Calculated properties

Task: estimate the DFT (r2SCAN) result for V_Cd[0] (site 2 of 2) in Cd₃SnTe₄ [I-42m, #121] (32-site supercell, all Δμ = 0 relative to the elemental phases) (remark: doubtful).
Answer: defect formation energy 0.88 eV